Si(100)-(2×1), with one NH2 and one H on each dimer, and every NH2 on the same side of the row, etch step (*Si)2(*SiH)Si(NH2) + HF(g) + H2O(g) → (*Si)2(*SiH)SiF + H2O(g) + NH3(g) (HF replacing NH2, with H2O as the proton's relay), 1.18 nm² cell
functional: RPBE//r2SCAN+rVV10
remark: r2SCAN+rVV10 missed its lab check on barriers
ΔE‡ relative to the adsorbed reactants: 0.46 eV
barrier height relative to the separated reactants: -0.13 eV
reverse barrier from the adsorbed products: 0.90 eV
largest forward energy span between any two states of the reaction profile, including desorption: 0.46 eV

H-terminated Si(110), reaction Cl(g) + H* → HCl(g) (abstraction by a radical) at a surface Si atom, surface supercell of 1.25 nm²
functional: HSE06-D3(BJ)//r2SCAN+rVV10
remark: not checked against measurements
E_rxn (separated products vs. separated reactants): -1.12 eV
energy of the adsorbed products relative to the separated reactants, before desorption: -1.38 eV
energy needed to release the adsorbed product into the gas phase: 0.26 eV

[Cu(H2O)6]²⁺ + C3H3N2⁻ = [Cu(C3H4N2)(OH)(H2O)3]⁺ + 2 H2O (aqueous), ligand, in any protonation state: pyrazole
functional: PBE0-D3(BJ)/SMD//B3LYP-D4 with 12 explicit outer waters
remark: the same calculation in ωB97M-V/SMD missed its lab check; the method's mean absolute error on like measurements is 2.2 log units
base-10 logarithm of the binding constant K at 25 °C: 13.4

oxygen vacancy in a TiN(001)/m-HfO2(010)/TiN(001) electrode stack, interface 2, m-HfO2 side, 7.2 Å from the electrode's surface plane, site bonded to 3 Hf, 9.4×10¹³ /cm²
functional: HSE06
remark: one site in one model; not checked against measurements
E^f at EF of the metal electrode, vs. O2 molecules: 6.60 eV
E_scav of this O onto an interior N site of the electrode, that N pushed towards or into the interface (negative = favourable): 6.97 eV
ΔE(O at this site + existing V_N in electrode → O on the N site), negative if downhill: 2.59 eV
O transfer energy from this site to the nearer interface (negative = favourable): 0.81 eV

β-Ga2O3 [C2/m], La on Ga's site, octahedral Ga site, neutral, 1e20 defects/cm³
functional: PBEsol (partly with r2SCAN force constants) + T-matrix and Boltzmann transport
remark: the same calculation in r2SCAN missed its lab check
mode-averaged phonon scattering rate at 1.5 THz due solely to defect-induced mass disorder: 0.64 ns⁻¹
mode-averaged phonon scattering rate at 2 THz due solely to defect-induced mass disorder: 3.3 ns⁻¹
mode-averaged phonon scattering rate at 3 THz due solely to defect-induced mass disorder: 35 ns⁻¹
mode-averaged phonon scattering rate at 4 THz due solely to defect-induced mass disorder: 38 ns⁻¹
mode-averaged phonon scattering rate at 6 THz due solely to defect-induced mass disorder: 15 ns⁻¹

gas-phase reaction Zr(CH3O)(MeCp)2(CH3) → Zr(MeCp)2(CH3) + CH3O
functional: a collision-limit estimate on ωB97M-V//PBE0-D3(BJ) with Lindemann falloff
remark: not checked against measurements
log k upper limit (base 10, k in s⁻¹) at 300 °C and 100 Pa N2: -18.8

W (110), bare, reaction MoCl5 → MoCl4* + Cl* at a full inhibitor layer of 1,2-ethanedithiol (bound by ethanedithiol → C2H4* + 2 S* + H2; 2.0 per nm²), less one molecule per cell,, supercell area of 1.48 nm²
functional: rev-vdW-DF2//r2SCAN+rVV10
remark: not checked against measurements; the inhibitors move aside, over an unknown barrier
TS energy relative to separated reactants: -4.74 eV
transition-state energy relative to the adsorbed state: 0.33 eV
change in transition-state energy on inhibition, inhibited minus uninhibited, most favourable site on each surface: 1.39 eV
ΔEr for forming the adsorbed products from the non-interacting reactants: -5.81 eV

SiO2 on Si(001) under 1.5% biaxial tension, Si dangling bond (backed by three Si, a centre of the Pb family) near the interface, distance from interface 1 into the Si: 0.9 Å
functional: HSE06
remark: one site in one model
spin-only total magnetic moment of the supercell, charge state -1: 0.00 μ_B
d_min of the Si atom (bond to Si, q = -1): 2.313 angstrom
IAO charge of the Si atom, charge state -1: -0.33 e

gas-phase reaction B(NEt2)3 → B(NHEt)(NEt2)2 + C2H4
functional: transition-state theory on ωB97M(2)//PBE0-D3(BJ)
remark: not checked against measurements
log10[k∞(200 °C)/s⁻¹]: -19.2
log10[k∞(300 °C)/s⁻¹]: -13.4
log10[k∞(400 °C)/s⁻¹]: -9.3

bare (110) face of NiAl, S atom (bonded to 2 Ni and 2 Al of the surface) of reacted COS (split into CO (on Ni) and S (on Al and Ni)), adsorbed at an areal density of 1.08/nm²
functional: RPBE ΔSCF on r2SCAN+rVV10 geometries
remark: not checked against measurements; other products may be lower
S 2p3/2 XPS chemical shift referenced to S bonded to C in the free COS molecule after addition of the adsorbate-free surface's work function: -4.43 eV

an adlayer of SiH on Si-terminated hexagonal MoSi2(10-11), 1.07 nm² cell
functional: rev-vdW-DF2
WF at 7.5 per nm²: 4.33 eV
layer-averaged Bader charge of the adsorbates at a surface density of 7.5 nm⁻²: -0.01 e
WF at 9.4 per nm²: 4.46 eV
layer-averaged Bader charge of the adsorbates at a surface density of 9.4 nm⁻²: 0.00 e
WF at 11.2 per nm²: 4.32 eV
layer-averaged Bader charge of the adsorbates at a surface density of 11.2 nm⁻²: -0.01 e

amorphous HfO2 surface bearing 6.7 OH groups per nm², reaction toluidine → toluidine* (which only swaps a proton with the surface; toluidine = p-toluidine), supercell area of 1.19 nm²
functional: HSE06-D3(BJ)//r2SCAN+rVV10
remark: r2SCAN+rVV10 missed its lab check on barriers; one patch of a glass that a learned potential made; the step only swaps a proton, and leaves the molecule whole
transition-state energy relative to the adsorbed state: 1.20 eV
TS energy relative to separated reactants: -0.50 eV